Relaxed structures from a DFT study of interstitial H at the Ga core of the perfect 60° dislocation in GaAs (F-43m)

They can include metastable forms and reference structures, such as a clean host or a free molecule. Learned potentials proposed many of the starting structures, and made any amorphous part.

The defect in the perfect supercell (As288Ga288H, net moment 1 μB), relaxed in r2SCAN:
577
Lattice="20.8284 -19.6372 0 20.8284 19.6372 0 0 0 16.0337" pbc="T T T"
As 20.831 -17.18 0
Ga 23.143 -16.36 0
As 16.195 -13.907 0
As 23.141 -13.906 0
Ga 18.51 -13.089 -0.001
Ga 25.455 -13.089 0
As 11.566 -10.633 -0.001
As 18.509 -10.634 0
As 25.453 -10.635 0
Ga 13.88 -9.816 0
Ga 20.824 -9.817 0
Ga 27.767 -9.818 0
As 13.881 -7.362 0
As 20.823 -7.363 0
As 27.765 -7.364 0
Ga 9.252 -6.544 0
Ga 16.195 -6.545 0
Ga 23.138 -6.545 0
Ga 30.079 -6.546 -0.001
As 9.252 -4.09 0
As 16.195 -4.09 0
As 23.137 -4.091 0
As 30.079 -4.091 0
As 37.025 -4.126 0.001
Ga 4.624 -3.272 0
Ga 11.567 -3.272 0
Ga 18.509 -3.273 0
Ga 25.451 -3.272 -0.001
As 4.628 -0.818 0
As 11.568 -0.818 0
As 18.509 -0.818 0
As 25.449 -0.818 -0.001
As 39.372 -0.807 0.001
Ga 6.941 0.001 0
Ga 13.882 0 0
Ga 20.823 0 -0.001
As 6.939 2.455 0
As 13.882 2.454 0
As 20.824 2.454 0
As 27.765 2.456 -0.002
Ga 9.253 3.272 0
Ga 16.196 3.272 0
Ga 23.138 3.273 -0.001
As 9.252 5.726 0
As 16.196 5.726 0
As 23.138 5.728 0
As 30.08 5.729 -0.002
Ga 11.566 6.543 0
Ga 18.51 6.543 0
Ga 25.452 6.546 -0.001
As 11.565 8.997 0
As 18.511 8.997 0
As 25.452 9.001 0
Ga 13.879 9.814 0
Ga 20.824 9.818 0
Ga 27.766 9.82 -0.001
As 13.881 12.266 -0.001
As 20.824 12.273 0.001
As 27.767 12.274 0
Ga 23.138 13.092 0.001
As 23.138 15.547 0.001
Ga 18.503 16.369 0.008
H 36.769 -1.456 0.444
As 36.005 -0.915 1.764
Ga 19.68 -16.351 2.005
As 19.672 -13.9 2.004
As 26.61 -13.91 2.004
Ga 15.038 -13.088 2.005
Ga 21.986 -13.085 2.004
As 15.038 -10.634 2.004
As 21.983 -10.632 2.004
As 28.921 -10.64 2.004
Ga 10.409 -9.816 2.003
Ga 17.352 -9.817 2.004
Ga 24.297 -9.816 2.004
As 10.409 -7.362 2.004
As 17.352 -7.363 2.004
As 24.295 -7.362 2.004
As 31.231 -7.372 2.004
Ga 33.545 -6.562 2.004
Ga 12.723 -6.544 2.004
Ga 19.666 -6.545 2.004
Ga 26.609 -6.545 2.004
As 5.782 -4.09 2.005
As 12.724 -4.09 2.004
As 19.666 -4.091 2.004
As 26.608 -4.091 2.004
As 33.525 -4.109 2.013
Ga 35.853 -3.373 2.028
Ga 8.096 -3.272 2.004
Ga 15.038 -3.272 2.004
Ga 21.98 -3.273 2.004
Ga 28.921 -3.272 2.005
As 1.16 -0.816 2.004
As 8.097 -0.818 2.005
As 15.038 -0.818 2.004
As 21.98 -0.819 2.004
As 28.914 -0.818 2.005
Ga 3.473 0.001 2.006
Ga 10.411 0.001 2.004
Ga 17.352 0 2.004
Ga 24.293 0 2.003
Ga 31.224 0.003 2.009
Ga 38.272 0.046 2.028
As 3.469 2.455 2.004
As 10.41 2.455 2.004
As 17.353 2.454 2.004
As 24.295 2.455 2.003
As 31.235 2.458 2.003
As 38.189 2.486 2.013
Ga 5.783 3.273 2.005
Ga 12.725 3.272 2.004
Ga 19.667 3.272 2.004
Ga 26.608 3.274 2.003
Ga 33.545 3.286 2.01
As 12.724 5.726 2.004
As 19.667 5.726 2.004
As 26.609 5.728 2.003
As 33.55 5.737 2.005
Ga 8.095 6.544 2.004
Ga 15.039 6.544 2.004
Ga 21.981 6.546 2.004
Ga 28.923 6.547 2.003
As 15.039 8.998 2.004
As 21.981 9 2.004
As 28.923 9.002 2.004
Ga 10.407 9.812 2.004
Ga 17.354 9.813 2.006
Ga 24.295 9.819 2.004
As 17.354 12.266 2.004
As 24.295 12.274 2.004
Ga 19.666 13.089 2.006
Ga 26.609 13.092 2.004
As 19.669 15.545 2.005
Ga 21.983 16.366 2.006
As 20.828 -17.18 4.01
Ga 23.142 -16.362 4.009
As 16.195 -13.901 4.011
As 23.14 -13.908 4.009
Ga 18.511 -13.088 4.009
Ga 25.454 -13.091 4.009
As 11.565 -10.632 4.008
As 18.51 -10.634 4.009
As 25.452 -10.636 4.009
Ga 13.88 -9.816 4.008
Ga 20.824 -9.817 4.009
Ga 27.766 -9.819 4.009
As 13.881 -7.362 4.008
As 20.823 -7.363 4.009
As 27.765 -7.365 4.009
Ga 9.252 -6.544 4.008
Ga 16.195 -6.545 4.008
Ga 23.138 -6.545 4.009
Ga 30.079 -6.548 4.009
As 9.252 -4.09 4.008
As 16.195 -4.09 4.008
As 23.137 -4.091 4.008
As 30.073 -4.093 4.011
As 37.03 -4.109 4.036
Ga 4.625 -3.272 4.009
Ga 11.567 -3.272 4.008
Ga 18.509 -3.273 4.008
Ga 25.451 -3.272 4.008
Ga 32.383 -3.273 4.018
As 4.629 -0.818 4.01
As 11.568 -0.818 4.008
As 18.509 -0.818 4.008
As 25.448 -0.818 4.008
As 32.394 -0.821 4.001
As 39.358 -0.818 4.036
Ga 0.013 0.003 4.015
Ga 6.942 0.001 4.009
Ga 13.882 0 4.008
Ga 20.823 0 4.008
Ga 27.76 0.001 4.01
Ga 34.72 -0.007 3.983
As 6.94 2.455 4.009
As 13.882 2.454 4.008
As 20.824 2.454 4.008
As 27.765 2.456 4.008
As 34.712 2.457 4.001
Ga 9.254 3.273 4.009
Ga 16.196 3.272 4.008
Ga 23.137 3.273 4.008
Ga 30.078 3.275 4.008
Ga 37.021 3.285 4.018
As 9.253 5.727 4.009
As 16.196 5.726 4.009
As 23.138 5.728 4.008
As 30.08 5.73 4.008
Ga 11.567 6.544 4.009
Ga 18.511 6.543 4.009
Ga 25.452 6.546 4.008
Ga 32.393 6.552 4.009
As 11.566 8.998 4.009
As 18.511 8.996 4.01
As 25.452 9.001 4.008
Ga 13.881 9.815 4.009
Ga 20.824 9.818 4.009
Ga 27.766 9.82 4.008
As 13.881 12.269 4.01
As 20.825 12.273 4.01
As 27.766 12.274 4.008
Ga 16.199 13.074 4.015
Ga 23.139 13.092 4.009
As 23.14 15.546 4.01
Ga 18.514 16.362 4.008
Ga 19.669 -16.363 6.014
As 19.667 -13.908 6.013
As 26.611 -13.909 6.013
Ga 15.036 -13.086 6.015
Ga 21.982 -13.091 6.013
As 15.037 -10.633 6.014
As 21.981 -10.636 6.013
As 28.924 -10.637 6.013
Ga 10.408 -9.815 6.012
Ga 17.352 -9.817 6.013
Ga 24.295 -9.818 6.013
As 10.409 -7.361 6.012
As 17.352 -7.362 6.013
As 24.294 -7.364 6.013
As 31.237 -7.365 6.013
Ga 12.724 -6.544 6.013
Ga 19.666 -6.545 6.013
Ga 26.608 -6.546 6.013
Ga 33.552 -6.547 6.014
As 5.782 -4.09 6.013
As 12.724 -4.09 6.013
As 19.666 -4.091 6.013
As 26.606 -4.092 6.014
As 33.55 -4.092 6.016
Ga 8.096 -3.272 6.013
Ga 15.038 -3.272 6.013
Ga 21.98 -3.273 6.013
Ga 28.918 -3.272 6.015
Ga 35.864 -3.274 6.027
As 1.163 -0.819 6.018
As 8.098 -0.817 6.013
As 15.039 -0.818 6.012
As 21.979 -0.819 6.012
As 28.918 -0.818 6.012
As 35.872 -0.821 6.001
Ga 3.475 0.001 6.016
Ga 10.411 0.001 6.013
Ga 17.352 0 6.012
Ga 24.292 0 6.012
Ga 31.235 -0.001 6.008
Ga 38.182 0.003 6.027
As 3.47 2.456 6.014
As 10.411 2.455 6.013
As 17.353 2.454 6.013
As 24.294 2.455 6.012
As 31.239 2.454 6.008
As 38.182 2.458 6.016
Ga 5.783 3.274 6.013
Ga 12.725 3.272 6.013
Ga 19.667 3.272 6.012
Ga 26.608 3.274 6.012
Ga 33.553 3.276 6.007
As 12.725 5.727 6.013
As 19.667 5.726 6.013
As 26.609 5.728 6.012
As 33.551 5.733 6.012
Ga 8.096 6.546 6.013
Ga 15.039 6.544 6.013
Ga 21.981 6.546 6.012
Ga 28.923 6.547 6.012
As 15.039 8.998 6.014
As 21.981 9 6.013
As 28.923 9.002 6.012
Ga 10.41 9.818 6.013
Ga 17.355 9.811 6.015
Ga 24.295 9.819 6.013
As 17.357 12.264 6.018
As 24.296 12.274 6.013
Ga 19.669 13.091 6.014
Ga 26.61 13.092 6.013
As 19.668 15.546 6.016
Ga 21.983 16.364 6.014
As 20.825 -17.182 8.018
Ga 23.139 -16.363 8.018
As 16.195 -13.908 8.017
As 23.139 -13.909 8.017
Ga 18.509 -13.091 8.017
Ga 25.453 -13.091 8.017
As 11.565 -10.632 8.017
As 18.509 -10.636 8.017
As 25.453 -10.636 8.017
Ga 13.88 -9.815 8.018
Ga 20.823 -9.818 8.017
Ga 27.767 -9.818 8.017
As 13.88 -7.362 8.017
As 20.823 -7.364 8.017
As 27.766 -7.364 8.017
Ga 9.252 -6.543 8.016
Ga 16.195 -6.545 8.017
Ga 23.137 -6.546 8.017
Ga 30.08 -6.545 8.017
As 9.253 -4.089 8.017
As 16.195 -4.09 8.017
As 23.136 -4.091 8.017
As 30.079 -4.091 8.017
As 37.025 -4.094 8.025
Ga 4.625 -3.272 8.018
Ga 11.567 -3.272 8.017
Ga 18.509 -3.273 8.017
Ga 25.449 -3.273 8.017
Ga 32.394 -3.272 8.019
As 4.629 -0.818 8.02
As 11.569 -0.818 8.017
As 18.508 -0.819 8.017
As 25.448 -0.818 8.016
As 32.395 -0.818 8.011
As 39.342 -0.818 8.025
Ga -0.001 0.001 8.018
Ga 6.942 0.001 8.018
Ga 13.882 0 8.017
Ga 20.822 -0.001 8.016
Ga 27.761 0.001 8.015
Ga 34.711 0 8.003
As 6.94 2.455 8.018
As 13.882 2.455 8.017
As 20.824 2.453 8.016
As 27.766 2.455 8.015
As 34.709 2.455 8.01
Ga 9.254 3.273 8.017
Ga 16.196 3.272 8.017
Ga 23.137 3.273 8.016
Ga 30.081 3.273 8.013
Ga 37.023 3.275 8.019
As 9.254 5.728 8.017
As 16.196 5.727 8.017
As 23.138 5.728 8.016
As 30.08 5.729 8.015
Ga 11.568 6.546 8.017
Ga 18.511 6.543 8.018
Ga 25.452 6.547 8.016
Ga 32.393 6.551 8.015
As 11.567 9 8.017
As 18.512 8.997 8.019
As 25.452 9.001 8.016
Ga 13.882 9.818 8.017
Ga 20.825 9.818 8.018
Ga 27.766 9.82 8.016
As 13.881 12.273 8.018
As 20.825 12.273 8.019
As 27.767 12.274 8.017
Ga 16.197 13.089 8.018
Ga 23.139 13.091 8.018
As 23.139 15.546 8.019
Ga 18.511 16.364 8.021
Ga 19.667 -16.364 10.022
As 19.667 -13.909 10.021
As 26.61 -13.909 10.021
Ga 15.037 -13.089 10.021
Ga 21.981 -13.091 10.021
As 15.037 -10.635 10.021
As 21.981 -10.637 10.021
As 28.924 -10.636 10.021
Ga 10.408 -9.814 10.02
Ga 17.352 -9.818 10.021
Ga 24.295 -9.818 10.021
Ga 31.238 -9.818 10.021
As 10.409 -7.36 10.021
As 17.352 -7.363 10.021
As 24.295 -7.364 10.021
As 31.238 -7.364 10.021
Ga 12.723 -6.544 10.021
Ga 19.666 -6.546 10.021
Ga 26.609 -6.545 10.021
Ga 33.552 -6.545 10.022
As 5.782 -4.091 10.022
As 12.724 -4.09 10.021
As 19.665 -4.091 10.021
As 26.608 -4.091 10.021
As 33.552 -4.09 10.023
Ga 8.096 -3.272 10.021
Ga 15.038 -3.272 10.021
Ga 21.979 -3.273 10.021
Ga 28.922 -3.272 10.021
Ga 35.867 -3.273 10.027
As 1.155 -0.818 10.023
As 8.1 -0.818 10.021
As 15.038 -0.818 10.021
As 21.978 -0.819 10.021
As 28.92 -0.817 10.017
As 35.868 -0.819 10.005
Ga 3.469 0.001 10.022
Ga 10.413 0.001 10.021
Ga 17.352 0 10.021
Ga 24.291 0 10.02
Ga 31.235 0.001 10.015
Ga 38.182 0 10.027
As 3.468 2.455 10.022
As 10.411 2.455 10.021
As 17.353 2.454 10.021
As 24.294 2.455 10.02
As 31.237 2.456 10.017
As 38.181 2.455 10.023
Ga 5.782 3.274 10.021
Ga 12.725 3.273 10.021
Ga 19.667 3.27 10.02
Ga 26.608 3.274 10.019
Ga 33.551 3.276 10.014
As 12.725 5.728 10.021
As 19.669 5.724 10.02
As 26.608 5.729 10.02
As 33.551 5.731 10.017
Ga 8.096 6.546 10.021
Ga 15.039 6.545 10.021
Ga 21.981 6.545 10.021
Ga 28.922 6.547 10.019
As 15.039 9 10.021
As 21.982 9 10.021
As 28.923 9.002 10.02
Ga 17.353 9.817 10.022
Ga 24.296 9.819 10.021
As 17.353 12.272 10.023
As 24.297 12.273 10.021
Ga 19.667 13.092 10.023
Ga 26.61 13.092 10.021
As 19.667 15.547 10.025
Ga 21.982 16.365 10.023
As 20.824 -17.182 12.026
Ga 23.139 -16.364 12.026
As 16.195 -13.908 12.025
As 23.139 -13.909 12.025
Ga 18.509 -13.09 12.025
Ga 25.453 -13.091 12.025
As 11.565 -10.632 12.023
As 18.509 -10.636 12.025
As 25.452 -10.636 12.025
Ga 13.88 -9.817 12.025
Ga 20.823 -9.818 12.025
Ga 27.767 -9.818 12.025
As 13.881 -7.362 12.025
As 20.823 -7.364 12.025
As 27.766 -7.364 12.025
Ga 9.252 -6.544 12.025
Ga 16.195 -6.545 12.025
Ga 23.137 -6.546 12.025
Ga 30.08 -6.545 12.025
As 9.253 -4.09 12.026
As 16.195 -4.09 12.025
As 23.137 -4.091 12.025
As 30.079 -4.091 12.025
As 37.022 -4.089 12.034
Ga 4.625 -3.273 12.026
Ga 11.567 -3.272 12.025
Ga 18.509 -3.273 12.025
Ga 25.451 -3.273 12.025
Ga 32.393 -3.271 12.025
As 4.632 -0.818 12.022
As 11.568 -0.818 12.025
As 18.509 -0.818 12.025
As 25.448 -0.818 12.023
As 32.392 -0.816 12.018
As 39.336 -0.817 12.034
Ga 6.944 0.001 12.024
Ga 13.882 0 12.025
Ga 20.823 -0.001 12.025
Ga 27.76 0.001 12.02
Ga 34.708 0.001 11.999
Ga 41.652 0 12.027
As 6.94 2.456 12.025
As 13.882 2.454 12.025
As 20.824 2.453 12.025
As 27.765 2.456 12.023
As 34.706 2.457 12.018
Ga 9.254 3.274 12.025
Ga 16.196 3.272 12.025
Ga 23.138 3.273 12.024
Ga 30.079 3.275 12.021
Ga 37.021 3.275 12.025
As 9.254 5.728 12.025
As 16.196 5.726 12.025
As 23.138 5.728 12.025
As 30.079 5.729 12.023
Ga 11.568 6.546 12.025
Ga 18.511 6.541 12.023
Ga 25.452 6.546 12.024
Ga 32.392 6.552 12.02
As 11.568 9.001 12.025
As 18.513 8.993 12.022
As 25.452 9.001 12.025
Ga 13.882 9.818 12.026
Ga 20.825 9.818 12.025
Ga 27.766 9.819 12.025
As 13.881 12.273 12.026
As 20.825 12.273 12.026
As 27.767 12.274 12.025
Ga 16.196 13.092 12.027
Ga 23.139 13.091 12.025
As 23.139 15.546 12.026
Ga 18.509 16.366 12.03
Ga 19.669 -16.363 14.031
As 19.667 -13.908 14.03
As 26.611 -13.908 14.029
Ga 15.038 -13.088 14.029
Ga 21.982 -13.09 14.03
As 15.038 -10.634 14.029
As 21.981 -10.636 14.029
As 28.924 -10.636 14.029
Ga 10.409 -9.816 14.028
Ga 17.352 -9.817 14.029
Ga 24.295 -9.818 14.029
As 10.409 -7.362 14.029
As 17.352 -7.363 14.029
As 24.294 -7.364 14.029
As 31.237 -7.364 14.029
Ga 12.723 -6.544 14.029
Ga 19.666 -6.545 14.029
Ga 26.608 -6.546 14.029
Ga 33.552 -6.547 14.031
As 5.782 -4.091 14.03
As 12.724 -4.09 14.03
As 19.666 -4.091 14.029
As 26.607 -4.091 14.029
As 33.551 -4.092 14.029
Ga 8.096 -3.272 14.03
Ga 15.038 -3.272 14.03
Ga 21.98 -3.273 14.029
Ga 28.921 -3.273 14.029
Ga 35.864 -3.268 14.041
As 1.17 -0.818 14.021
As 8.097 -0.817 14.03
As 15.038 -0.818 14.03
As 21.98 -0.819 14.029
As 28.914 -0.819 14.023
As 35.851 -0.807 14.001
Ga 3.479 0.001 14.025
Ga 10.411 0 14.03
Ga 17.352 0 14.029
Ga 24.293 0 14.028
Ga 31.224 0.002 14.017
Ga 38.175 0.002 14.041
As 3.47 2.456 14.029
As 10.411 2.455 14.029
As 17.353 2.454 14.029
As 24.295 2.455 14.028
As 31.235 2.457 14.025
As 38.182 2.457 14.029
Ga 5.784 3.274 14.029
Ga 12.725 3.272 14.029
Ga 19.667 3.272 14.029
Ga 26.608 3.274 14.028
Ga 33.545 3.286 14.016
As 12.724 5.726 14.029
As 19.667 5.726 14.029
As 26.609 5.728 14.028
As 33.549 5.738 14.024
Ga 8.097 6.546 14.029
Ga 15.038 6.544 14.029
Ga 21.981 6.546 14.029
Ga 28.923 6.547 14.028
As 15.039 8.997 14.029
As 21.981 9 14.03
As 28.923 9.002 14.029
Ga 10.41 9.818 14.03
Ga 17.356 9.807 14.025
Ga 24.295 9.819 14.029
As 17.359 12.258 14.02
As 24.295 12.274 14.03
Ga 19.667 13.092 14.03
Ga 26.609 13.092 14.03
As 19.665 15.548 14.035
Ga 21.981 16.365 14.03
Ga 32.394 -3.274 16.03
As 32.362 -0.817 16.03
Ga 0.021 0.001 16.021
Ga 27.763 0.001 16.031
Ga 34.645 0.046 15.966
As 34.698 2.486 16.03
Ga 30.079 3.275 16.031
Ga 37.025 3.275 16.03
Ga 32.393 6.55 16.032
Ga 16.203 13.068 16.021
